Within r2SCAN, RbHgTlCl6 in P312 (on the lattice of CsHgTlCl6) is found to have a compression modulus of 10 GPa.
YbBr2 in Pnnm was studied in PBEsol, where its compression modulus equals 24 GPa.
Au8Cd3 in C2/m was studied in r2SCAN, where its compression modulus equals 129 GPa.
Within PET-OMat-S+D3(BJ) (machine-learned potential), wurtzite HgTe in P63mc is found to have a compression modulus of 41 GPa. Measurements on HgTe (zincblende, F-43m) find a bulk modulus of 43 GPa.